Calculated properties

Formula	System	Functional	Remark	Kinematic threshold energy Eth of incident H ions for any lasting lattice damage [eV]	Kinematic threshold energy Eth of incident He ions for any lasting lattice damage [eV]	Kinematic threshold energy Eth of incident B ions for any lasting lattice damage [eV]	Kinematic threshold energy Eth of incident F ions for any lasting lattice damage [eV]	Kinematic threshold energy Eth of incident Ar ions for any lasting lattice damage [eV]	Kinematic threshold energy Eth of incident As ions for any lasting lattice damage [eV]
Si2N2O	recoil event initiated on the silicon sublattice, sinoite structure, c < b < a, PKA bonded to 3 N and 1 O, 200-atom cell, 0 K, recoil along [0.15 0.22 -1], 48° from the nearest bond direction, impact parameter 0.8 Å to the N atom 3.1 Å ahead	r2SCAN molecular dynamics	this method missed its lab check in oxides; from the kinematics of one head-on collision with a free atom	441	135	73.5	61.3	60.9	74.4
MoS2	recoil event initiated on the sulfur sublattice, 2H, PKA with 3 Mo neighbours, 150 atoms, T = 0 K, r2SCAN+rVV10 lattice, ≈3° from the reverse of one bond vector, 98° from the closest bond vector, θc = 133°, passing 0.2 Å from the S atom 4.8 Å ahead	r2SCAN molecular dynamics	not checked against measurements; from the kinematics of one head-on collision with a free atom	73.5	22.0	11.5	9.30	8.80	10.4
HfO2	recoil event initiated on the oxygen sublattice, monoclinic P2_1/c baddeleyite structure with a < b < c and β = 99°, CN = 4 (Hf), 192-atom cell, 0 K, knock-on direction [1 0.58 -0.25], 31° off aiming at a bonded neighbour, line of flight 1.0 Å from the O atom 2.8 Å in front	r2SCAN molecular dynamics	this method missed its lab check in oxides; from the kinematics of one head-on collision with a free atom	153	53.4	35.5	34.5	41.9	59.0